Calculated properties

PBEsol (partly with r²SCAN force constants) + T-matrix and Boltzmann transport predicts that Sc on C's site in 3C-SiC [F-43m] (charge +1, Sc relaxed off the site, like an interstitial beside a vacancy, no free-carrier scattering, 1e20 defects/cm³) (remark: the same calculation in r2SCAN missed its lab check on dopants that give free carriers; may not be converged in the phonon mesh; from a small supercell, whose images affect the defect strongly) has a LTC at 300 K with the defect modelled solely by its mass difference ΔM of 298 W/m·K.